Crystal & Case & Theory & Remark & Result \\
\hline
iron cluster containing 5 atoms, supported on silver(111) & most stable three-dimensional or standing geometry & r2SCAN+rVV10 & - & shortest Fe-Fe internuclear distance in the cluster 2.29 Å; minimum distance to surface Ag atoms 2.66 Å; total Bader charge of the cluster 0.81 e; Hirshfeld net spin population N↑ − N↓ of the cluster 15.9 Bohr magnetons; adhesion energy of the cluster to the support, without cluster relaxation energy (positive = attractive) 6.02 eV \\
2-atom Fe cluster on Ru(0001) covered by a full monolayer of H in fcc hollow sites & putative global minimum, including any reaction with the surface & r2SCAN+rVV10 & it reacts with the surface, and a lower structure may well be missing & shortest Fe-Fe internuclear distance in the cluster 2.29 Å; minimum distance to surface H atoms 1.72 Å; total Bader charge of the cluster 1.35 e; Hirshfeld net spin population N↑ − N↓ of the cluster 6.4 Bohr magnetons; adhesion energy of the cluster to the support, without cluster relaxation energy (positive = attractive) 5.95 eV \\